Computed values

Crystal; Symmetry; Case; Functional; Remark; Formation energy [eV/atom]
ordered WS0.75Se1.25; Cm; Cm order with 40% unlike pairs; r2SCAN+rVV10; doubtful: it includes the strain energy of another functional's geometry; -0.74